## Hf2VMo2 (R-3m), +3.6% uniaxial strain along [11-20]
DFT (PBEsol) results
remark: without LO-TO splitting
ω_max(Γ): 217 cm⁻¹

## NaAlSbH (P63mc, no. 186)
PET-OMat-S (machine-learned potential) results
remark: without LO-TO splitting
ω_max(Γ): 1610 cm⁻¹

## K2TlTaSe4 (I-42m, no. 121), -3.6% biaxial (001) strain at constant perpendicular cell length
DFT (PBEsol) results
remark: without LO-TO splitting
ω_max(Γ): 272 cm⁻¹

## Li2CdSnBr6 (R3, no. 146), -0.75% biaxial strain parallel to (10-10)
DFT (PBEsol) results
remark: without LO-TO splitting
ω_max(Γ): 246 cm⁻¹

## TiVNb6 (P4/mmm, no. 123)
PET-MAD-S 1.6 (machine-learned potential) results
remark: without LO-TO splitting
ω_max(Γ): 219 cm⁻¹

## Li2TiF6 (P-31m, no. 162)
vdW-DF2 results
remark: without LO-TO splitting
ω_max(Γ): 568 cm⁻¹

## Pb2MgN6C6O6 (R-3)
DFT (PBEsol) results
remark: doubtful: the cell isn't fully relaxed; without LO-TO splitting
ω_max(Γ): 1527 cm⁻¹

## InAl2SbAs2 (Cm, no. 8)
PET-OMat-S (machine-learned potential) results
remark: without LO-TO splitting
ω_max(Γ): 337 cm⁻¹